Computed values

At the ωB97X-D3(BJ) level, gaseous PbCl3 (name: lead trichloride) shows an E_ZPE of 0.076 eV.
According to ωB97X-D3(BJ), gaseous RuO3F2⁻ (doublet, anion of: difluorotrioxoruthenium) has an E_ZPE of 0.350 eV, an ω_min (harmonic) of 190 cm^-1 and a largest harmonic wavenumber of 921 cm^-1.
According to ωB97X-D3(BJ), gaseous SrBr (name: strontium monobromide) has an E_ZPE of 0.015 eV and an ω_harm of 242 cm^-1.
At the ωB97X-D3(BJ) level, gaseous BF3(NHMe2) (name: (dimethylamine)trifluoroboron) shows an E_ZPE of 2.996 eV.
At the ωB97X-D3(BJ) level, gaseous As(NMe2)3 (name: tris(dimethylamino)arsine) shows an E_ZPE of 6.778 eV.
According to ωB97X-D3(BJ), gaseous Cu(allyl) (name: (allyl)copper) has an E_ZPE of 1.891 eV.
According to ωB97X-D3(BJ), gaseous AgCl (name: silver monochloride) has an E_ZPE of 0.021 eV and an ω_harm of 342 cm^-1.
At the ωB97X-D3(BJ) level, gaseous GeEt4 (name: tetraethylgermane) shows an E_ZPE of 7.171 eV.